Calculated properties

With r2SCAN+SOC, we obtain for L12 InAg₃(111) surface (14.7 Å thick film) a work function φ of 4.40 eV.

With DFT-PBE, we obtain for VTiSi₄(110) surface (F222, orthorhombic) (4.1 Å thick film) a work function φ of 3.95 eV.

With DFT-PBE, we obtain for the (11-20) surface of ZrNbN2 (P-6m2) (4.6 Å film) a work function φ of 3.65 eV.

With DFT (LDA), we obtain for the (110) surface of anatase IrO2 (I41/amd) (6.8 Å film) a work function φ of 5.92 eV.